Calculated properties

L12 Fe3Ge, -0.8% biaxial strain in the (001) plane by SevenNet-l3i5 (machine-learned potential) => lowest optical phonon at the zone centre (negative if imaginary) 117.7 cm⁻¹
intermetallic AgCuSn2 in P4/mmm by HSE06 => theoretical band gap 0.00 eV
FeCo3Ni2Zn2N2 in Fmmm by PET-OMat-S (machine-learned potential) => bulk modulus 160 GPa
intermetallic TaRuNi4 in F-43m by HSE06 => net magnetic moment 0.51 μB per atom
TiW3S5Te3 in P3m1 by r²SCAN+D3(BJ) => lowest optical phonon at the zone centre (negative if imaginary) 16.10 cm⁻¹
lanthanum gold sulfide LaAuS2 in P21/m, +3.6% uniaxial strain along [100] by r²SCAN => theoretical band gap 1.68 eV
intermetallic YTiInAl in P4mm by r²SCAN+D3(BJ)-ATM (remark: not the ground state) => density of states within about 0.2 eV of the Fermi level 0.458 states/eV per atom, mean Fermi velocity 3.510 10⁵ m/s, spin polarisation near the Fermi level 6.88 %, largest spin moment on one atom 1.115 μB
Fr2NbSeCl5 in I4mm, +3% uniaxial strain along [001], other dimensions held by r²SCANh => theoretical smallest direct gap 2.716 eV